compound & space group & method & volume per atom [Å³ per atom] \\
\hline
NbFe$_{4}$Al$_{5}$ & Cmmm, orthorhombic & r2SCAN & 12.5 \\